First-principles data

When BiSbTe3 (R3m, rhombohedral) (-3% uniaxial strain parallel to [11-20]) is calculated with PBE+D3(BJ), the cell volume per atom is 32 A^3/atom.